At the r2SCAN meta-GGA level, Al solute at the Σ3 (112)[1-10] STGB in fcc Rh (most compressed Rh substitutional site, solute coverage 1/0.71 nm⁻²) (remark: this method missed its lab check) shows a ΔE_seg (bulk Rh substitutional reference, negative = exothermic segregation) of 0.08 eV.